r²SCAN predicts that La6AmO12 (lanthanum americium oxide) in R-3 has a formation energy relative to the convex hull of 0.0 meV/atom, a crystal binding energy relative to isolated atoms of 6.61 eV per atom, a mass per unit volume of 6.69 g/cm3 and a ΔHf (incl. SOC) of -3.503 eV per atom.
r²SCAN predicts that the W-Rh-Ir compound W2RhIr in Pmmm has a real part of the dielectric function at 633 nm of 7.5 and an optical dielectric constant (imaginary part, 633 nm) of 35.
r²SCAN gives AcGaRuO6 in P-31c a mean Bader effective charge QB of Ga of 2.01 e, a mean Bader effective charge QB of Ac of 2.43 e, a mean Bader effective charge QB of Ru of 2.27 e and a mean Bader effective charge QB of O of -1.12 e.
r²SCAN gives the Zr-Nb compound ZrNb7 in R-3m a modulus of rigidity (G) of 19.2 GPa, a tensile modulus of 55.3 GPa, a transverse contraction ratio of 0.44, a mass per unit volume of 8.29 g/cm3, a B of 158 GPa and an elastic anisotropy (universal index) of 4.0.